DFT results

Ga4SeS3 [P63/mmc] by DFT-HSE06 → V/N 25 Å³ per atom
Cd<sub>2</sub>Pb<sub>3</sub>Bi [#141] by DFT-r2SCAN → V/N 29 Å³ per atom